Compound  Space group  Functional  Result
Hf3Si5  P-6m2  r2SCAN  average volume per atom 18 Å^3/atom
CuCoScF7  P-1  r²SCAN+U  E_form -2.9 eV atom⁻¹